Formula, Symmetry, Case, Method, Remark, Result
cubic diamond (C), -, As_i defect, r2SCAN, this charge state isn't settled, Bader charge of the As atom in charge state +2 1.73 e
α-CaF2, -, As_i defect, r2SCAN, this charge state isn't settled, Bader charge of the As atom in charge state -2 -1.23 e; Bader charge of the As atom in charge state -3 -1.90 e
ordered Ga0.125Al0.875N, Cm, "As_N defect, ordered alloy, lattice site 2a, coordination shell Al ×3, Ga ×1 at avg. 1.91 Å", r2SCAN, -, Bader charge of the As atom in charge state +6 1.29 e; Bader charge of the As atom in charge state +2 -1.21 e; Bader charge of the As atom in charge state 0 -2.01 e
cubic Y2O3, Ia-3, interstitial As, r2SCAN, -, Bader charge of the As atom in charge state +5 2.69 e; Bader charge of the As atom in charge state +3 1.62 e; Bader charge of the As atom in charge state +1 0.50 e; Bader charge of the As atom in charge state -1 -0.73 e; Bader charge of the As atom in charge state -3 -1.69 e
ordered Hf0.5Zr0.5O2, Cmmm, As_Hf defect, r2SCAN, -, Bader charge of the As atom in charge state +1 2.80 e; Bader charge of the As atom in charge state -1 1.85 e
α-quartz SiO2, -, As_O defect, r2SCAN, -, Bader charge of the As atom in charge state +4 1.35 e; Bader charge of the As atom in charge state +3 0.80 e; Bader charge of the As atom in charge state +2 0.16 e; Bader charge of the As atom in charge state +1 -0.49 e; Bader charge of the As atom in charge state 0 -1.10 e; Bader charge of the As atom in charge state -1 -1.67 e
Cu2O (copper oxide), Pn-3m, As_Cu defect, r2SCAN, -, Bader charge of the As atom in charge state +1 0.47 e; Bader charge of the As atom in charge state 0 0.27 e; Bader charge of the As atom in charge state -1 0.51 e; Bader charge of the As atom in charge state -2 0.38 e
zincblende InP, F-43m, As_i defect, r2SCAN+rVV10, -, Bader charge of the As atom in charge state +3 0.36 e
ordered GeSe0.75S0.25, P-1, "As_S defect, alloy with ordered site occupancies", r2SCAN+rVV10, -, Bader charge of the As atom in charge state 0 -0.54 e; Bader charge of the As atom in charge state -1 -0.63 e
ferroelectric LiNbO3, R3c, As on Nb's site, r2SCAN, -, Bader charge of the As atom in charge state +4 2.85 e; Bader charge of the As atom in charge state 0 2.86 e; Bader charge of the As atom in charge state -2 1.89 e
Dy2O3, Ia-3, "As on Dy's site, on the 8a site with 6 O neighbours at a mean 2.28 Å", r2SCAN, -, Bader charge of the As atom in charge state +2 2.71 e; Bader charge of the As atom in charge state 0 1.77 e; Bader charge of the As atom in charge state -2 0.52 e
2H-MoS2, P63/mmc, As_i defect, r2SCAN+rVV10, -, Bader charge of the As atom in charge state +3 1.12 e; Bader charge of the As atom in charge state +2 0.91 e; Bader charge of the As atom in charge state +1 0.76 e; Bader charge of the As atom in charge state -1 -0.02 e
tetragonal BaTiO3, -, As_i defect, r2SCAN, the perfect host is probably unstable at 0 K, Bader charge of the As atom in charge state +5 2.51 e; Bader charge of the As atom in charge state +4 2.08 e; Bader charge of the As atom in charge state +3 1.67 e; Bader charge of the As atom in charge state -1 -0.16 e